compound & space group & system & theory & remark & result \\
\hline
a-SiO$_2$ with a surface OH coverage of 4.1 per nm² & - & reaction O-H* + Hf(MeCp)2Me2 → O-Hf(MeCp)2Me* + CH4 (Hf(MeCp)2Me2 = dimethylbis(methylcyclopentadienyl)hafnium) at a full inhibitor layer of (dimethylamino)trimethylsilane (bound by SiMe3(NMe2) + H* → SiC3H9* + C2H7N; 2.8 per nm²), simulation cell cross-section 1.45 nm² & r2SCAN+rVV10 & not checked against measurements; a spectator ligand has slipped on or left its metal; one patch of a glass that a learned potential made; the slab has a lower form & reaction energy with the products still adsorbed, referenced to the separated reactants 0.90 eV; reaction energy from the separated reactants to the separated products 0.62 eV \\
gas-phase dissociation AlMe(tBu)⁺ → AlMe⁺ + tBu & - & - & ωB97M-V//ωB97X-D3(BJ) & not checked against measurements & fragmentation energy at 0 K 3.07 eV \\
SiO$_2$/4H-SiC(11-20) interface & - & Si dangling bond (backed by three C) with added F (charge +1; spin moment 1 μB; at the interface; nearest its centre are F at 0.8 Å, Si at 0.8 Å and C at 2.2 Å) in a stack & PBEsol on HSE06 geometries & atoms' shifts narrowly missed their lab check; one small model of the interface; includes a wider rearrangement of the stack & initial-state O 1s core-level shift (CLS) in binding energy due to the defect for a single atom at 3.3 Å from its centre (higher in value of 2 inequivalent sites there) 0.87 eV; initial-state C 1s binding energy shift due to the defect, for a single atom 3.4 Å from the defect centre 0.31 eV; initial-state Si 2p binding energy shift due to the defect, for a single atom 3.4 Å from the defect centre 0.81 eV; initial-state Si 2p binding energy shift due to the defect, for a single atom 3.7 Å from the defect centre 0.58 eV; defect-induced initial-state Si 2p binding-energy shift for one atom 3.8 Å from the defect center (lower-valued of 2 site types at that distance) 0.09 eV; initial-state Si 2p core-level shift (CLS) in binding energy due to the defect for a single atom at 3.8 Å from its centre (higher in value of 2 inequivalent sites there) 0.54 eV \\
monoclinic HfO2 & P21/c & Rh on Hf's site, net spin 3 μB at charge +2 and 2 μB at charge +1 & HISS & the same atoms are lower as another defect; the spin is unsure & configuration coordinate displacement ΔQ for the +2/+1 transition 3.24 amu^½ Å; ΔR$_{max}$ between charge states +2 and +1 0.14 Å \\
reaction Me-amd* → CH3CNCH3* + CH3N* on Al/Sc-terminated Al3Sc(111) & - & Me-amd: N,N'-dimethylacetamidinate & RPBE//rev-vdW-DF2 & not checked against measurements & reaction energy relative to isolated adsorbed species, without coadsorbate interactions -1.03 eV \\
amorphous oxide with a metal composition of In:Ga:Zn = 2:1:2 & - & Zn atom (bonded to 4 O at 1.92 to 2.02 Å), defect-free, melt-quenched sample 1 & HSE06 on r2SCAN geometries & such values missed their lab check; a learned potential made the glass & C_Q (e²qQ/h) of ⁶⁷Zn 22.1 MHz \\
vanadium and nitrogen co-doped monoclinic Hf$_{0.5}$Zr$_{0.5}$O$_2$ (P21/c) with cation-site and anion-site dopant fractions of 12.5% and 6.25% respectively & - & fully relaxed, single Hf$_{14}$Zr$_{14}$V$_4$O$_{60}$N$_4$ SQS & DFT-PBEsol & not checked against measurements & average ion-clamped dielectric constant ε$_∞$ 5.59 \\
amorphous In-Ga-Zn oxide (In:Ga:Zn = 4:1:1) & - & In atom (bonded to 5 O; 3.57 Å from the defect) at interstitial H (charge -1; as H on metal; nearest metals In at 1.9 Å, Zn at 2.0 Å, In at 2.0 Å, Ga at 3.2 Å and In at 3.5 Å) & DFT (r2SCAN) & not checked against measurements; a learned potential made the glass; usually not the lowest form at this charge; without the cell's charged background, about 0.2 eV higher per unit of positive charge; with the core hole its sign may differ & initial-state In 1s binding energy relative to the average for indium in the defect-free film -0.17 eV; initial-state chemical shift of the In 1s XPS binding energy from the same atom's defect-free value 0.04 eV \\
amorphous Ga-Zn oxide (Ga:Zn = 5:1) & - & O atom (neighbours Ga at 1.82 Å (which has 4 O), Ga at 1.84 Å (5 O), Ga at 1.90 Å (4 O); 2.58 Å from the defect) at interstitial H (charge -1; as H on metal; nearest metals Ga at 1.6 Å, Ga at 2.5 Å, Ga at 2.8 Å, Ga at 3.0 Å and Ga at 3.3 Å) & HSE06 ΔSCF on r2SCAN geometries & not checked against measurements; a learned potential made the glass; usually not the lowest form at this charge; without the cell's charged background, about 0.2 eV higher per unit of positive charge & O 1s core-level shift (CLS) from the mean O binding energy in the pristine film -0.50 eV \\
ScCl$_3$ & R-3 & - & optB88-vdW//rev-vdW-DF2 & not checked against measurements; has imaginary modes & Δ$_f$G at T = 200 °C, harmonic, referenced to Sc(s) + Cl$_2$(g) at p(Cl$_2$) = 1 bar -2.106 eV per atom; Δ$_f$G at T = 300 °C, harmonic, referenced to Sc(s) + Cl$_2$(g) at p(Cl$_2$) = 1 bar -2.048 eV per atom; Δ$_f$G at T = 400 °C, harmonic, referenced to Sc(s) + Cl$_2$(g) at p(Cl$_2$) = 1 bar -1.990 eV per atom \\
gaseous WClBr⁻ & - & sextet, anion of: bromochlorotungsten & ωB97M-V//ωB97X-D3(BJ) & a ground state's spin is unsure; the ion may have a lower form & electronic energy of the quartet relative to the sextet 0.00 eV \\
Ni$_3$Sb & Pmmn & (111)-oriented top face, current lying in the (111) plane and normal to [10-1], single-crystalline, specularity p = 0, a axis shorter than b & r2SCAN + a Boltzmann size-effect model & not checked against measurements; its bulk resistivity comes from a calculation that missed its lab check & resistivity of a 5 nm wide square wire at 295 K 37.6 μΩ-cm; resistivity of a 10 nm wide square wire at 295 K 25.4 μΩ-cm; resistivity of a 20 nm wide square wire at 295 K 19.3 μΩ-cm \\
diamond cubic Si & Fd-3m & Au on Si's site next to N on Si's site, charge -1, spin 1/2, about Cs symmetry, nucleus: Si with 3 Si at 2.31 to 2.34 Å and 1 Au at 2.36 Å, 2.36 Å from the atom with the most spin & hybrid DFT (HSE06) & rough, as it's sensitive to the k-mesh; the isotropic part lacks core polarization & isotropic ²⁹Si hyperfine parameter A$_{iso}$ 24.4 MHz; axial component b of the ²⁹Si hyperfine tensor (A∥ = a + 2b) 0.78 MHz \\
aqueous-phase reaction between HF and Ge(OH)(GeH$_3$)(SiH$_3$)$_2$ forming GeH$_4$ and GeF(OH)(SiH$_3$)$_2$ & - & 1 M undissociated species in pure water, implicit solvent only & ωB97M-V/C-PCM//B3LYP-D4 & checked against only a few measurements & free energy of reaction ΔG$_r$ (T = 25 °C) -41.6 kJ mol⁻¹ \\
the gas-phase dissociative electron attachment e⁻ + InCl2(OEt) → InCl2 + OEt⁻ & - & - & B2GP-PLYP-D3(BJ)//ωB97X-D3(BJ) & not checked against measurements & thermochemical threshold at 0 K 1.32 eV \\
amorphous InGaZnO4 (cooled at 270 K/ps) & - & O atom (bonded to 2 In, 1 Ga and 1 Zn; 3.48 Å from the defect) at interstitial H (charge -1; as H on metal; nearest metals Zn at 1.6 Å, In at 1.8 Å, Ga at 2.5 Å, Zn at 3.0 Å and In at 3.2 Å) & HSE06 on r2SCAN geometries & such values missed their lab check; a learned potential made the glass; usually not the lowest form at this charge & ¹⁷O NMR quadrupolar coupling parameter C_Q -2.47 MHz \\
Ru adatom on freestanding 1H-MoS$_2$ (monolayer) with one Mo atom substituted by Nb & - & - & HSE06+rVV10 on r2SCAN+rVV10 geometries & not checked against measurements; assumes that the spin changes freely & cross-layer diffusion barrier starting at the landing site 3.30 eV \\
rocksalt MgO & - & Bi$_{Mg}$ defect, 1×10²⁰ cm⁻³ of defects in the +1 charge state, neglecting phonon-carrier scattering & r2SCAN + T-matrix and Boltzmann transport & this method missed its lab check on dopants that give free carriers; the defect's scattering is probably a little low & 200 K lattice thermal conductivity 42.9 W/(m·K); 400 K lattice thermal conductivity 26.2 W/(m·K); 600 K lattice thermal conductivity 18.3 W/(m·K) \\
bare Ir(111) surface & - & surface Ir atom (bonded to 9 Ir, and to Cl and Si of the adsorbate; 0.1 Å above the adsorbate-free surface's top heavy atom) beside reacted Si2Cl6 (split into Cl2Si (on Ir), Cl3Si (on Ir) and Cl (on Ir)), 0.98 nm⁻² coverage & RPBE ΔSCF on r2SCAN+rVV10 geometries & its lab check passed, but had no case like this; other products may be lower & E$_B$(Ir 4f7/2) (E$_F$ = 0, calibrated to one experimental line) 60.47 eV; iridium 4f7/2 core-electron binding energy shift (ΔCEBE) from the same level in the substrate -0.34 eV \\
the gas-phase dissociative ionization e⁻ + ZnEt(OtBu) → Zn(OtBu)⁺ + C2H5 + 2 e⁻ & - & - & PBE0-D3(BJ)//ωB97X-D3(BJ) & not checked against measurements & thermochemical threshold at 0 K 10.81 eV \\
defect complex V_O + 2 F near the heterointerface of an amorphous HfO$_2$ film on amorphous InGaZn$_4$O$_7$ & - & a-InGaZn$_4$O$_7$ side of interface 1, d = 2.7 Å & DFT (r2SCAN) & one site in one model; includes a wider rearrangement of the stack; a lower structure may be missing; not checked against measurements & energy gained by binding 2 separate interstitial F atoms from 6.1 Å into a-InGaZn$_4$O$_7$ (positive if bound), E$_F$ at the top of the a-InGaZn$_4$O$_7$ valence band 1.87 eV; E$_{bind}$ (>0 if bound) with respect to 2 separate F_i at 6.1 Å inside a-InGaZn$_4$O$_7$, E$_F$ at the a-InGaZn$_4$O$_7$ mid-gap 1.87 eV; E$_B$ (bound if positive) relative to 2 separate interstitial F atoms at 6.1 Å in a-InGaZn$_4$O$_7$, for E$_F$ = E$_{CBM}$(a-InGaZn$_4$O$_7$) 1.87 eV \\
amorphous oxide with a metal composition of In:Ga:Zn = 1:2:1 & - & O atom (bonded to 2 In, 1 Ga and 1 Zn; 3.90 Å from the defect) at interstitial H (charge +1; as a hydroxyl; nearest metals Ga at 2.4 Å, Zn at 2.7 Å, In at 2.7 Å, Ga at 2.8 Å and In at 3.0 Å) & DFT (r2SCAN) & such values missed their lab check; a learned potential made the glass & ¹⁷O NMR quadrupolar coupling parameter C_Q -1.91 MHz; η (EFG) 0.55 \\
HF adsorbed on amorphous Si$_3$N$_4$ with 4.3 F and 4.3 NH per nm² & - & non-dissociative adsorption, θ = 0.86 nm⁻² & RPBE-D3//r2SCAN+rVV10 & not checked against measurements; one small patch, and a learned potential made the glass; the surface is metastable, as it has a lower form & binding energy to the surface (negative if bound) -0.52 eV \\
TiO$_2$ in the rutile structure with Sc on 1 of the Ti sites and Cl on 1 of the O sites in 8 formula units & - & space group Cm, lowest-energy configuration sampled, fully relaxed at zero pressure & DD-PBE0 on r2SCAN+rVV10 geometries & not checked against measurements & theoretical band gap E$_g$ 3.4 eV \\
Mo at the (10-12)[1-210] symmetric tilt grain boundary in hcp Ru & - & substitutional solute on the Ru site, 2.92 atoms nm⁻² & PBEsol + Landauer transport & the same calculation in r2SCAN missed its lab check on pure metals' clean boundaries; may not be converged & ΔRA relative to the clean boundary -0.007 fΩ m²; specific resistance 0.537 fΩ m²; mean electron reflection probability 48.2 %; areal Landauer conductance 0.8966 ×10¹⁵ S/m² \\
MoSi2 & I4/mmm & free-standing 0.68 nm thick (110) film, 3 atomic layers, with 5.6 O atoms/nm² adsorbed in an ordered layer on the top face & DFT (r2SCAN) & not checked against measurements & surface binding energy per adsorbed O atom with respect to ½ O$_2$ (negative if favourable, not ZPE-corrected) -3.23 eV \\
amorphous ternary oxide containing indium and zinc in a mole ratio of 2 to 1 & - & In atom (bonded to 5 O at 2.13 to 2.20 Å), defect-free, melt-quenched sample 1 & LAK on r2SCAN geometries & such values missed their lab check, which had only other elements; a learned potential made the glass & ¹¹⁵In NMR quadrupolar coupling parameter C_Q 258 MHz \\
thermal ALD of Rh on Rh(111) from RhCl3, then AlH3(N(CH3)3) & - & doses: 10 Pa for 2 s then 100 Pa for 10 s, with 5 s purges & a mean-field microkinetic model on RPBE//rev-vdW-DF2 (worse than guessing on published processes) & this model missed its lab check; some by-products' volatility is assumed; saturation is unsure, as dense layers rebuild the surface; the cycles deposit an excess of the co-reactant's metal, off the film's composition; the co-reactant alone keeps depositing its own metal & net growth per cycle (GPC) of Rh at 200 °C 21 atoms/nm² \\
single Mg atom on free-standing ML 1H-MoSe$_2$ with one empty Se column & - & - & rev-vdW-DF2 on r2SCAN+rVV10 geometries & not checked against measurements & cross-layer diffusion barrier starting at the landing site 2.22 eV \\
beta-Ga$_2$O$_3$ & C2/m & Sn$_{Ga}$-C$_{O}$ complex, charge +1, at a 3-fold site of O and a 6-fold site of Ga, Cs symmetry, local vibrational mode: the only one, mainly a stretch of Sn-C & HSE06 at r2SCAN's lattice & its lab check passed, but had no case like this; may lie within the host's longitudinal optical band & harmonic frequency ω 847 cm^-1 \\
gaseous HfCl(OEt)⁻ & - & doublet, anion of: chloro(ethoxo)hafnium & ωB97X-D3(BJ) & - & zero-point vibrational energy 1.915 eV \\
splitting of Al(CH$_3$)Cl* into AlCl* and CH$_3$* on Al-terminated γ-TiAl(110) & - & - & r2SCAN+rVV10//rev-vdW-DF2 & this method puts whole depositions too far uphill; the slab's lower magnetic state isn't used & reaction energy relative to isolated adsorbed species, without coadsorbate interactions 0.43 eV \\